Calculated properties

[DFT-PBEsol] YTeF (R-3m), (11-20) surface, 6.1 Å film: electron affinity (EA) = 3.45 eV
[DFT-r2SCAN] YInB2N4(010) surface (Cm), 7.2 Å thick film: E_surf = 0.13 J/m2